Task: estimate the r2SCAN-D4/SMD//B3LYP-D4 result for the Si-O bond-breaking reaction of the SiON model cluster Si(NHSiH₃)₂(OH)-OSiH₃ by acid hydrolysis with H₃O⁺ as the aqueous etchant (microsolvated by 3 extra waters, 1 mol/L etchant, associative route) (remark: this method missed its lab check).
Answer: Gibbs free energy of activation ΔG‡ at 25 °C for the greatest climb from the reactants or any previously reached minimum 58.6 kJ/mol and log10 of the pseudo-first-order Eyring rate constant per bond in s⁻¹ at 25 °C and 1 mol/L etchant 2.5

Task: estimate the r²SCAN result for an O atom (bonded to 2 Ga and 1 Zn; 2.65 Å from the defect) at interstitial H (charge +1; as a hydroxyl; nearest metals Ga at 2.4 Å, Zn at 2.5 Å, Ga at 2.7 Å, Ga at 3.4 Å and Zn at 3.5 Å) in amorphous InGaZnO4 of low density (5.24 g/cm³) (remark: not checked against measurements; a learned potential made the glass; without the cell's charged background, about 0.2 eV higher per unit of positive charge; with the core hole its sign may differ).
Answer: ΔE_B(O 1s, initial state) with respect to the pristine-film O average 0.31 eV and initial-state O 1s core-level shift (CLS) from the same atom's binding energy in the pristine structure 0.06 eV

Task: estimate the harmonic transition-state theory on r2SCAN+rVV10//rev-vdW-DF2 result for the bond-breaking step that turns adsorbed CH₃NH into adsorbed CH₂NH plus hydrogen adatom on Al/Rh-terminated RhAl(110) (remark: the same calculation in rev-vdW-DF2 missed its lab check on barriers).
Answer: log₁₀ of the forward rate constant k_f (s⁻¹) at 200 °C 5.9, log₁₀ of the forward rate constant k_f (s⁻¹) at 300 °C 7.1, log₁₀ of the forward rate constant k_f (s⁻¹) at 400 °C 7.9 and log10(k_rev/s⁻¹) at 300 °C, per site at unit coverages 7.3

Task: estimate the r2SCAN-D4//ωB97X-D3(BJ) result for the gas-phase dissociative electron attachment e⁻ + GeCl2(NEt2) → GeCl2⁻ + NEt2 (remark: not checked against measurements).
Answer: reaction threshold energy from thermochemistry at 0 K -0.30 eV